Calculations on the (11-20) surface of 6R-CaSi2 in R-3m (3.9 Å film) with PBE yield a D(E) averaged from about 0.2 eV below to about 0.2 eV above E_F of 0.481 states/eV per atom. With WC, we obtain for Al1 Cu1 Ti2 (110) in #47 (9.2 Å thick film) a D(E) averaged from about 0.2 eV below to about 0.2 eV above E_F of 1.132 states/eV per atom. Calculations on Pd4 Se1 (001) in #114 (8.5 Å thick film) with r2SCAN yield a D(E) averaged from about 0.2 eV below to about 0.2 eV above E_F of 0.694 states/eV per atom. Calculations on rhombohedral Sb in R-3m with PBE+D4 (remark: doubtful) yield a D(E) averaged from about 0.2 eV below to about 0.2 eV above E_F of 0.072 states/eV per atom. With LDA, we obtain for CuSnO2 in P4mm a D(E) averaged from about 0.2 eV below to about 0.2 eV above E_F of 0.375 states/eV per atom and a mean Fermi velocity ⟨v_F⟩ of 3.770 10⁵ m/s. With LDA, we obtain for a slab cut parallel to the (001) plane of nickel monosilicide (with a thickness of about 14 Å) a D(E) averaged from about 0.2 eV below to about 0.2 eV above E_F of 0.395 states/eV per atom. With revPBE, we obtain for Cu3 Mg1 (112̄0) in #166 (8.1 Å thick film) a D(E) averaged from about 0.2 eV below to about 0.2 eV above E_F of 0.341 states/eV per atom. With PBEsol, we obtain for a slab cut parallel to the (010) plane of Mo2 W1 (~9 Å thick ({110} of the parent cubic lattice), outermost Mo replaced by Ta) a D(E) averaged from about 0.2 eV below to about 0.2 eV above E_F of 0.667 states/eV per atom. Calculations on the (11-20) surface of LaAl2Ge2 in P-3m1 (6.5 Å film) with PBEsol yield a D(E) averaged from about 0.2 eV below to about 0.2 eV above E_F of 0.331 states/eV per atom. With PBEsol, we obtain for As1 Li1 Mn1 (100) in #129 (7.6 Å thick film) (remark: not the ground state) a D(E) averaged from about 0.2 eV below to about 0.2 eV above E_F of 0.535 states/eV per atom, a spin polarization around the Fermi energy of -12.56 % and a highest spin magnetic moment among all atomic sites of 2.869 Bohr magnetons. With LDA, we obtain for the (11-20) surface of InNbSi2 in R3m (3.4 Å film) (remark: doubtful) a D(E) averaged from about 0.2 eV below to about 0.2 eV above E_F of 0.407 states/eV per atom. With PBE, we obtain for Co1 Fe1 Ni1 (010) in #44 (3.5 Å thick film) a D(E) averaged from about 0.2 eV below to about 0.2 eV above E_F of 1.533 states/eV per atom, a spin polarization around the Fermi energy of -79.89 % and a highest spin magnetic moment among all atomic sites of 2.899 Bohr magnetons.